Calculated properties

r2SCAN+D3(BJ) run on CaMg5Y4 [P4/mmm] finished: E_form = -0.1 eV per atom
r2SCAN-L run on Sn4SSe7 [Cm] (remark: doubtful: it includes the strain energy of another functional's geometry) finished: E_form = -0.4 eV per atom
LDA run on NbCoGe [Pnma] (remark: doubtful: it includes the strain energy of another functional's geometry) finished: E_form = -0.6 eV per atom
MACE-MPA-0 (machine-learned potential) run on SrMoW5S8 [P1] finished: E_form = -0.7 eV per atom
r2SCAN+rVV10 run on Sr2Sc2O5 [C2/m] finished: E_form = -3.5 eV per atom
HSE06 run on Ti3Ir2NiGa2Si [Amm2] finished: E_form = -0.9 eV per atom
SOGGA run on Cu3Au5In [Imm2] finished: E_form = -0.1 eV per atom
PBEsol run on ZnN2O6 [Pa-3] finished: E_form = -0.7 eV per atom [experiment: formation enthalpy -483.7 kJ/mol, or -0.557 eV/atom (298 K)]
SevenNet-l3i5 (machine-learned potential) run on TaGe [P2_13] finished: E_form = -0.3 eV per atom
r2SCAN+D3(BJ) run on In2Sb4Se4Te5 [Cm] finished: E_form = -0.3 eV per atom
r2SCAN run on Ru3WNi2Cu2Al8 [Fmmm] finished: E_form = -0.5 eV per atom
HSE06 run on Pb3SnSe2Te2 [Cm] finished: E_form = -0.5 eV per atom